Simulation summary

Compound & Symmetry & Case & Method & Result \\
\hline
wurtzite MgSe & - & Ir incorporated on the Mg sublattice (IrMg), dopant: Ir, 2.78% & DFT (LDA) & calculated highest occupied to lowest unoccupied eigenvalue gap 0.528 eV \\
L12 Pd$_3$Sn & No. 221 & Ca incorporated on the Sn sublattice (CaSn), 1/8 substitution & DFT-HSE06 & calculated highest occupied to lowest unoccupied eigenvalue gap 0.000 eV \\
CdCu$_2$S$_2$Se$_2$Si & No. 5 & Sb incorporated on the Cd sublattice (SbCd), 1/4 substitution & DFT-HSE06 & calculated highest occupied to lowest unoccupied eigenvalue gap 0.000 eV \\
WMoSSe3 & P-6m2 & neutral Se-on-W antisite (next to 6 S), 36-atom cell & optB88-vdW & calculated highest occupied to lowest unoccupied eigenvalue gap 0.000 eV \\
F$_5$VZn & No. 15 & O incorporated on the F sublattice ($\mathrm{O_{F}}$) (site 1 of 3), dopant: O, 5% & DFT-PBEsol & calculated highest occupied to lowest unoccupied eigenvalue gap 0.000 eV \\
scheelite-type BaO$_4$W & - & Cu incorporated on the W sublattice (CuW), dopant: Cu, 12.5% & DFT-HSE06 & calculated highest occupied to lowest unoccupied eigenvalue gap 2.334 eV; net magnetic moment of the simulation cell (spin only) 5 μB; max. atomic spin moment m$_s$ 0.918 μB \\
ordered GaTe$_{0.25}$Se$_{0.75}$ & No. 11 & Sb incorporated on the Te sublattice (SbTe), 1/4 substitution & rVV10 & calculated highest occupied to lowest unoccupied eigenvalue gap 0.000 eV \\
As$_2$GaIn$_2$P & No. 156 & Pb incorporated on the In sublattice (PbIn) (site 3 of 4), 1/12 substitution & DFT-HSE06 & calculated highest occupied to lowest unoccupied eigenvalue gap 0.000 eV \\
Al$_2$O$_6$Zn$_3$ & No. 160 & neutral Zn vacancy (VZn) (site 1 of 3), supercell of 44 atoms & DD-RSH-CAM & calculated highest occupied to lowest unoccupied eigenvalue gap 2.880 eV; net magnetic moment of the simulation cell (spin only) 2 μB; max. atomic spin moment m$_s$ 0.652 μB \\
Ga5N2PAs2 & R3m & Te substituting for As (site 2 of 2), 1 in 8 & DFT-PBEsol & calculated highest occupied to lowest unoccupied eigenvalue gap 0.000 eV \\
ordered Sn$_{0.4375}$Ge$_{0.5625}$ & No. 1 & neutral Ge-on-Sn antisite (GeSn) (site 4 of 7), supercell of 32 atoms & DFT-r2SCAN & calculated highest occupied to lowest unoccupied eigenvalue gap 0.000 eV \\
SnSi4 & C2/m & Bi substituting for Sn, 1 in 6 & DFT-PBEsol & calculated highest occupied to lowest unoccupied eigenvalue gap 0.000 eV; calculated widest band gap in the vicinity of the Fermi level 0.220 eV \\